Calculated properties

According to rev-vdW-DF2, adsorbed CH3C(CH2)O on Ru(0001) has a minimum adsorbate–surface C–Ru distance of 2.22 angstrom, a minimum adsorbate–surface O–Ru distance of 2.16 angstrom, a longest intra-adsorbate C-H bond length of 1.14 angstrom, a longest C-C bond length in the adsorbate of 1.50 angstrom and a carbon–oxygen bond length in the adsorbate of 1.36 angstrom.